DFT results

With BEEF-vdW, we obtain for In2Al2PAs3 in P-4m2 a lowest zone-centre optic mode frequency (negative when imaginary) of 55.45 cm^-1.